First-principles data

## Mo(110) (clean surface), ordered monolayer of the phosphonic acid C18H39O3P (R-PO(OH)2 → RPO3* + H2, R = octadecyl)
r2SCAN+rVV10 on rev-vdW-DF2 geometries results
remark: not checked against measurements; a small difference, which magnifies errors
differential reaction energy per molecule from 3.58 to 4.09 molecules/nm² (negative = favorable): -4.2 eV
differential reaction energy per molecule from 4.09 to 4.77 molecules/nm² (negative = favorable): -4.5 eV